Calculated properties

Compound & Space group & System & Theory & Remark & Theoretical maximum bandgap in the neighbourhood of the Fermi energy [eV] \\
\hline
Cs2ReCl6 & Fm-3m & S substituting for Cl, 1 in 24 & HSE06 & doubtful & 1.210 \\